1. tungsten carbide [P-6m2, #187], Y diffusing by the vacancy mechanism, at a W lattice site with a paired W vacancy, rich limits bounded by the pure elements or by spontaneously forming vacancies, no competing compounds included: PBEsol on r²SCAN geometries (remark: the same calculation in r2SCAN missed its lab check; may not be converged with the cell's size; diffusion in real samples may be far faster) diffusion activation energy at the equilibrium vacancy concentration under W-rich conditions 9.75 eV, diffusion activation energy at the equilibrium vacancy concentration under C-rich conditions 9.26 eV
2. bare (110) face of InP, F atom (in F5W; bonded to W; F-W 1.88 Å) of the adsorbed product of the step WF6 → WF5* + F*, adsorption density 0.68 nm⁻²: r²SCAN ΔSCF on r²SCAN+rVV10 geometries (remark: not checked against measurements; the product may have lower forms) initial-state contribution to the F 1s core-level shift relative to F bonded to W in gas-phase WF6 -1.60 eV
3. zinc-blende-type Zn0.67Mg0.33O alloyed with Al, with cation-site fractions of 8.33% Al and 4.17% compensating vacancies, σ = 0, single SQS configuration, Zn26Mg16Al4O48: HSE06 on r²SCAN+rVV10 geometries (remark: not checked against measurements) energy difference from the wurtzite phase, E − E_wurtzite 37.1 meV per formula unit
4. bixbyite In2O3 [Ia-3], Ti on In's site next to interstitial O, charge +2, spin 1/2, on the In site with 6 O at a mean 2.19 Å, about C1 symmetry, nucleus: In with 6 O at 2.08 to 2.29 Å, 3.21 Å from the atom with the most spin: PBEsol on HSE06 geometries C_Q(¹¹⁵In) 166 MHz, spin-up minus spin-down electron count in the atom's Voronoi cell -0.001 electrons
5. HfZrO4 [Pc], La on Zr's site next to W on Hf's site, an ordered alloy, in its lowest form at each charge: r²SCAN (remark: not checked against measurements) defect relaxation volume for q = 0 9.6 Å3
6. H interstitial near the Si(111) interface with Si3N4, 2.4 Å into the Si from interface 2, bonded to 1 Si at charge +1, bonded to 1 Si at charge -1: HSE (remark: one site in one model; a metastable level; this method missed its lab check) thermodynamic transition level ε(0/-1) relative to the Si valence band maximum 1.01 eV, energy from the 0/-1 defect level up to the conduction band minimum of silicon 0.12 eV, (0/-1) charge transition level above the a-Si3N4 VBM 2.34 eV, conduction band minimum of amorphous Si3N4 minus the (0/-1) charge transition level 2.10 eV
7. alpha-alumina, Ga_Al–V_O pair, charge -1, spin 1/2, about C1 symmetry, nucleus: O with 3 Al at 1.75 to 1.85 Å, 2.56 Å from the atom with the most spin: HSE principal component of A(¹⁷O) with the smallest absolute value -88.3 MHz, intermediate-magnitude principal value of the ¹⁷O hyperfine tensor -88.5 MHz, ¹⁷O HFC principal value A_ii (greatest in magnitude) -122 MHz, core contribution to the ¹⁷O Fermi contact term 7.66 MHz
8. reaction TiCpCl3* → Ti(cyclo[CCHCHCHCH])Cl3* + H* on Si-terminated C54-TiSi2(111) precovered with 3.7 N(CH3)2 per nm², lateral cell area: 1.36 nm²: harmonic transition-state theory on rev-vdW-DF2 (remark: this method missed its lab check on clean surfaces' barriers; the layer rearranges into a higher form than its reference, and a lower one may exist; may be too fast, as any rise to the separated fragments isn't counted) log10 of the forward rate constant in s⁻¹ at 200 °C -8.0, log10 of the forward rate constant in s⁻¹ at 300 °C -4.5, log10 of the forward rate constant in s⁻¹ at 400 °C -2.1, log10 of the probability of reaction per impinging gas molecule at 300 °C, provided the layer does not block it -16.0